Simulation summary

Crystal & Space group & Method & Result \\
\hline
PbZn$_8$Be$_8$Ge$_{15}$N$_{32}$ & #81 & B3LYP & volume 11 Å³ per atom \\
Ti3Au2ZnAl6 & P4/mmm & r2SCAN+rVV10 & bulk modulus 132 GPa \\